DFT results

[PET-OMat-S (machine-learned potential)] CuInGe2O6 (R3), point defect Cd(Cu), 1 of 4 replaced: substitution energy = -0.88 eV